Simulation summary

cubic Ta3Ba4LiO12 in Im-3m, neutral vacant tantalum site (VTa), 40-atom simulation cell by HISS (remark: doubtful) → calculated largest gap near E_F 2.644 eV
rhombohedral Zr4P3S in R-3m, neutral vacant sulfur site (VS), 32-atom simulation cell by r²SCAN+SOC → density of states within about 0.4 eV of the Fermi energy 0.469 states/eV per atom
rhombohedral NiPd5 in R32 by MEAM (force field) → K_0 191 GPa
triclinic AlCdCl4 in P-1, 2D sheet, 1L nanosheet by sX-LDA → CBM depth below vacuum 3.51 eV
tetragonal Ga10PdLa2 in I4/mmm, (101) surface plane, 12.9 Å thick film by HSE06 (remark: doubtful: it includes the strain energy of another functional's geometry) → E_surf 0.87 J/m^2
MgHg2Te3 in Cmc21, (100) surface, 20.6 Å film by HISS → ionization potential 5.96 eV
tetragonal SnCdK2S4 in I-4, (100) surface plane, 10.9 Å thick film by PET-OMAD-S (machine-learned potential) → E_surf 0.22 J/m^2
cubic PtBaGe in P2_13, (001) surface plane, 13.5 Å thick film by r2SCAN → work function φ 2.90 eV
trigonal Bi2Sr3 in P-3m1, (11-20) surface plane, 14.1 Å thick film by r2SCAN → E_surf 0.54 J/m^2
tetragonal Cs2TeCl4I2 in I4/mmm, (101) surface plane, 12.5 Å thick film by HSE06 → average nearest-neighbour interatomic distance 2.879 Å, film thickness measured between the outermost atomic centers 10.61 Å, minimum distance between any two atoms 2.535 Å
orthorhombic ordered Si0.5Ge0.125Sn0.375 in Cmm2, neutral vacant tin site (VSn) (next to 2 Si and 2 Sn), 32-atom simulation cell by r2SCAN → density of states within about 0.4 eV of the Fermi energy 0.204 states/eV per atom
Y2Ru3CoSi4 in P-4m2 by BEEF-vdW → density of states within about 0.4 eV of the Fermi energy 0.489 states/eV per atom